Simulation summary

Task: estimate the DFT-LDA result for Hf2ZrC3 (Fmmm).
Answer: density of electronic states g(E) within roughly 0.4 eV on either side of the Fermi level 0.146 states/eV per atom

Task: estimate the MACE-MPA-0 (machine-learned potential) result for LiCaSn₂ (F4̄3m).
Answer: formation energy from the elements -0.3 eV/atom